Computed values

We ran r²SCAN on a defect-free single crystal of face-centered cubic Cu (pulled perpendicular to (22$\bar{1}$) at 0 K, transverse strains and shear held at zero, in the smallest cell, which rules out slip) (remark: not checked against measurements) and found that its peak normal stress σ$_{max}$ in an ab initio tensile test is 23.1 GPa.
We ran r2SCAN on HSE06 geometries on the $\mathrm{Si_{C}}$–$\mathrm{C_{i}}$ pair in C [Fd$\bar{3}$m, No. 227] (charge +1, spin 1/2, about Cs symmetry, nucleus: C with 3 C at 1.52 to 1.53 Å and 1 Si at 1.76 Å, 4.04 Å from the atom with the most spin) (remark: in a test radical the isotropic part was over 25% off the all-electron value) and found that its ¹³C Fermi contact term a is 20.6 MHz and its ¹³C anisotropic hyperfine parameter b (A∥ = a + 2b) is 2.91 MHz.
We ran rev-vdW-DF2 on ZrHCl$_{3}$ adsorbate on D0₂₃-type ZrAl$_{3}$(110), Al termination and found that its shortest Zr–Al bond length between adsorbate and surface is 2.96 Å, its shortest Zr_ads–Zr_surf distance is 2.98 Å, its shortest Cl–Al bond length between adsorbate and surface is 2.39 Å, its shortest H–Al bond length between adsorbate and surface is 1.75 Å, its longest Zr–Cl bond in the adsorbed species is 2.57 Å and its r(Zr–H) within the adsorbate is 2.01 Å.
We ran rev-vdW-DF2//r2SCAN+rVV10 on the reaction Mg-O-H* + AlMe3 → Mg-O-AlMe2* + CH4 (next cycle's ligand exchange; following O-H* + MgCp2 → O-Mg(C5H5)* + CpH and then O-Mg(C5H5)* + H2O → O-Mg(OH)* + CpH; the grafted Mg is bonded to two O and one OH of the surface) on SiO$_{2}$(101) (α-cristobalite, 4.9 single silanols/nm²) (simulation cell of area 1.63 nm²) (remark: r2SCAN+rVV10 missed its lab check on barriers; the reference surface relaxed to a lower form; the starting fragment isn't quite the equation's; the surface rearranged as it relaxed) and found that its energy of the activated complex with the isolated reactants taken as zero is -0.22 eV and its backward activation energy from the adsorbed product complex is 1.28 eV.
When an H atom (neighbours Ga at 1.55 Å (which has 3 O); nearest O at 2.62 and 2.77 Å) at interstitial H (charge -1; as H on metal; nearest metals Ga at 1.6 Å, Ga at 2.9 Å, In at 3.4 Å, In at 3.4 Å and Ga at 3.5 Å) in amorphous In-Ga oxide (In:Ga = 1:5) is calculated with HSE06 on r2SCAN geometries (remark: such values missed their lab check, which had only other elements; a learned potential made the glass; usually not the lowest form at this charge), the NQCC C_Q for ²H is 0.079 MHz and the quadrupolar asymmetry parameter η$_{Q}$ is 0.01.
When the gas-phase dissociative electron attachment e⁻ + VHEt3 → VEt3 + H⁻ is calculated with CCSD(T)//ωB97X-D3(BJ) (remark: not checked against measurements; some of this molecule's thresholds have a large triples correction), the thermochemical threshold at 0 K is 1.54 eV.
When a single W atom adsorbed at an A-type, square-microfaceted step of Rh(111) is calculated with RPBE (remark: the same calculation in r2SCAN+rVV10 missed its lab check on metal adatoms; the adatom is metastable, as it's lower once it enters or rearranges the surface), the adatom adsorption energy at the lower step edge, referenced to the isolated atom (negative if bound) is -7.146 eV.
When an Al vacancy in the interfacial region of pseudomorphic Al$_{0.5}$Ga$_{0.5}$N on GaN(0001) (1.6 Å into the Al0.5Ga0.5N from interface 1, the Ga face, (0001), of GaN against Al0.5Ga0.5N, at a site bonded to 4 N, Fermi level at the VBM of GaN, against fcc Al) is calculated with r²SCAN (remark: one site in one model; a broken-symmetry spin state; not checked against measurements), the defect formation energy in charge state +1 is 9.28 eV.
We ran r2SCAN+rVV10 on the etch reaction MgCl2(s) + PF3(g) → MgCl2(PF3)(g) of MgCl$_{2}$ bulk [R-3m] and found that its ΔE$_{overall}$ per atom removed is 2.33 eV.
When a PtSSe (Se-Pt-S from the bottom) on ZrS$_{2}$ bilayer in AbC CbA stacking (anion positions in capital letters, lowest plane first, strained to remove the lattice mismatch) is calculated with HSE06-D3(BJ) on r2SCAN+rVV10 geometries (remark: not checked against measurements), the ΔV (top vacuum − bottom vacuum) is -632.8 mV.
We ran RPBE//rev-vdW-DF2 on the reaction ZrCp2Cl2(g) + 5 SiHCl3(g) + 5 H2(g) → ZrSi2(s) + 3 SiCl4(g) + 5 C2H4(g) + 5 HCl(g) (remark: this method missed its lab check, putting depositions too far uphill) and found that its electronic reaction energy ΔE$_{r}$ is 4.41 eV, its reaction free energy at 200 °C with each gas at 1 bar is 3.17 eV, its reaction free energy at 300 °C with each gas at 1 bar is 2.80 eV and its reaction free energy at 400 °C with each gas at 1 bar is 2.45 eV.
We ran r²SCAN on Cl diffusing interstitially in MoSi$_{2}$ [I4/mmm, No. 139] ((001)-plane migration, highest saddle, Cl onto a Si site with Si pushed out, Cl neighbouring 3 Si and 3 Mo, Si displaced from lattice positions) and found that its ħω_min of the three Cl normal modes (frozen host) is 29 meV, its second-lowest of the three local vibrational mode energies of Cl (host atoms fixed) is 34 meV and its highest vibrational mode energy ħω of Cl (host atoms fixed) is 35 meV.